Calculated properties

antifluorite Li₂S by DFT-HSE06 -> calculated min. direct gap 5.35 eV
CdTi₅Nb₆O₂₆ in P2/m, #10 by DFT-HSE06 -> calculated min. direct gap 3.56 eV
pyrochlore Hg₂Ta₂O₇ by DFT-HSE06 -> calculated min. direct gap 2.68 eV, calculated Eg^SOC 2.00 eV, ρ_calc 10.12 g/cm³, energy relative to competing phases -16 meV atom⁻¹ [measured: band gap 1.8 eV (n-type electrode)]
delafossite LuAgO₂ by DFT-HSE06 -> calculated min. direct gap 4.37 eV, calculated Eg^SOC 3.47 eV
InNbMoO₇ in P3̄, #147 by r2SCAN+rVV10 -> calculated min. direct gap 3.52 eV
SrLuGa₃S₇ in P31c, #159 by DFT-HSE06 -> calculated min. direct gap 3.37 eV
Ba3TaAs3Se in R3m by DFT-HSE06 -> calculated min. direct gap 1.19 eV
Sr₂TaO₃N in Immm, #71 by DFT-HSE06 -> calculated min. direct gap 1.84 eV